Calculated properties

r2SCAN gives the (101) Ru2CeP2 surface in I4/mmm (outermost layer P, subsurface Ru) a work function of 4.7 eV.
HSE06 gives a pair made of substitutional Sc on the Zr site and substitutional Cl on the O site (Sc(Zr)–Cl(O)) in m-zirconium dioxide (remark: the host may rearrange around Cl_O–Sc_Zr(+4)) a total magnetic moment in charge state +4 of 0 Bohr magnetons.
HSE06 gives C on O's site next to interstitial Cu in monoclinic HfO2 in P21/c (remark: C_O–Cu_i(+5) may not be converged; a level of C_O–Cu_i may be missing) a binding energy Eb for (C(O)–Cu(i))^{5+} formed from C(O)^{4+} + Cu(i)^{+} (> 0 is attractive) of -0.03 eV.
r2SCAN+rVV10 predicts that a random solid solution of BxAl1−xN (x = 0.75) in P6_3/mmc (remark: The cell didn't keep the structure that is given, since its atoms moved up to 1.1 Å from their sites, so its values are those of a distorted form) has a formation energy of -1.2 eV/atom.
r2SCAN gives the (201) La5O2NS4 surface in C2/m (outermost layer S, subsurface N, from the bulk band edges) an ionization potential (IP) of 4.7 eV.
r2SCAN+rVV10 gives the (012) C9H10AgNO2 surface in P2_1 (outermost layer H (out of CNH3), subsurface CH2 (out of Ag2C3H2), half a plane of C, 2 C, CH3 (out of CH4), CH, 2 H (out of CH2), O, 2 H, CNH2 (out of CNH3) and CH and, on the other side, outermost layer H (out of CNH3), subsurface H, C (out of CH2), C, 2 H, H (out of CH4), C, OH, ONH, half a plane of C, Ag2C2 (out of Ag2C3H2), C2O, CH, CNH2 (out of CNH3) and 2 H) a mean specific surface energy of 0.17 J/m2 and a mean tensile surface stress τ (in-plane average) of 0.0 N/m.
r2SCAN gives the (111) surface of Ba2BiTaO6 in C2/m (ending in O over O and O) a perpendicular relaxation of the outermost oxygen atoms away from the slab's central plane of -0.50 Å.
r2SCAN gives the (0001) InRhSm surface in P-62m (outermost layer Sm3Rh, subsurface Rh2In3 and, on the other side, outermost layer Rh2In3, subsurface Sm3Rh) a mean specific surface energy of 1.32 J/m2 and a mean tensile surface stress τ (in-plane average) of 0.9 N/m.